crystal  space group  theory  remark  result
cesium rubidium tantalum telluride (Cs3Rb3Ta2Te10)  P-62m, no. 189  r²SCAN+rVV10  -  V/N 38.0 Å3/atom
barium strontium tantalum oxide (Ba3SrTa2O9)  P-3m1, no. 164  HSE  -  calculated minimum direct band gap 5.12 eV; D_calc 7.16 g/cm^3; formation energy with respect to competing phases 14 meV per atom
chalcopyrite MgSiAs2  -  diffusion Monte Carlo on cohesion (with LDA's fixed nodes)  -  cohesive energy E_coh from diffusion quantum Monte Carlo 3.41 eV/atom
Ce-Tl compound Ce2Tl  I4/mcm, no. 140  r²SCAN  -  V/N 33.1 Å3/atom
Li2NbO3  C2/m  r²SCAN+D4  -  D_calc 4.53 g/cm^3
Mg4ZnPbBi2  R3m  r²SCAN  -  V/N 26.6 Å3/atom
ordered Ba0.5Ca0.5Se  R-3m, no. 166  r²SCAN+rVV10  -  V/N 30.7 Å3/atom
nickel iron titanium oxide (NiFe4Ti3O12)  P1, no. 1  r²SCAN+U  -  formation energy with respect to competing phases 34 meV per atom
Mn2FeCl6  P42/mnm  a study of an altermagnet's splitting in HSE06 (with r²SCAN+U's k-mesh correction)  from a coarse k-mesh  mean AM spin splitting at the HSE06 level 0.093 eV
Bi2O2Se  P-3  r²SCAN+D4  -  calculated electronic band gap 1.87 eV
Ca3Tc4Ru2Si6  I4/mmm  r²SCAN  -  V/N 17.2 Å3/atom
lutetium indium selenide (LuInSe2)  R-3m, no. 166  r²SCAN+rVV10  -  D_calc 6.91 g/cm^3; formation energy with respect to competing phases 38 meV per atom; atomization energy per atom 4.59 eV/atom
GdRu5Si3B  P4/nmm, no. 129  r²SCAN  -  enthalpy of formation -0.56 eV/atom
CaMgSiO4  P-1, no. 2  r²SCAN  -  electronic contribution to the dielectric constant from r2SCAN 2.76
Gd-Pd-Pt compound GdPdPt  Pnma, no. 62  r²SCAN  -  enthalpy of formation -0.97 eV/atom
Cs2TlSbI6  C2/m, no. 12  r²SCAN  -  D_calc 4.54 g/cm^3; formation energy with respect to competing phases 18 meV per atom; atomization energy per atom 2.39 eV/atom